{"formula": "the aqueous oxidation of the Si-H bond of Si(OSiH3)3-H (a cluster model of silicon's native oxide) by H2O2 with HF", "case": "3 further explicit waters, etchant at 1 mol/L, its parts already together, multistep oxidation", "xc": "ωB97M-V/C-PCM//B3LYP-D4", "remark": "this method missed its lab check; in ωB97M-V/SMD it lies below a neighboring minimum, so is no barrier from that side", "ΔG_TS1 referenced to the separate reactants (Si–O bond making and H transfer, T = 25 °C) [kJ mol⁻¹]": 85.3}
{"formula": "melt-quenched amorphous InGaZnO4 (quench rate 270 K/ps)", "case": "In atom (bonded to 6 O at 2.08 to 2.62 Å), defect-free quenched configuration #2", "xc": "DFT (r2SCAN)", "remark": "such values missed their lab check, which had only other elements; a learned potential made the glass", "indium-115 quadrupolar coupling C_Q [MHz]": -270, "EFG asymmetry parameter η": 0.33}